Calculated properties

DFT (r2SCAN) gives the neutral fluorine interstitial in tetragonal indium gallium aluminum antimonide In2GaAl3Sb6 in P-4m2, No. 115 (24-atom cell) a max. displacement of host atoms of 0.736 Å.
DFT-PBEsol predicts that the neutral lithium interstitial in tetragonal scandium iron sulfide Sc2FeS4 in I41/amd, No. 141 (28-atom cell) (remark: doubtful: a reported test of magnetic order or of stability may not show what is said of it) has a max. displacement of host atoms of 2.021 Å.
DFT (r2SCAN) gives a neutral missing iodine atom (site 2 of 2) in rhombohedral rubidium scandium thallium iodide RbScTl2I6 in R3, No. 146 (30-atom cell) a max. displacement of host atoms of 2.748 Å.
DFT (r2SCAN) gives a neutral O interstitial in Hf4Zr3N7 in C2/m (42-atom cell) a max. displacement of host atoms of 0.299 Å.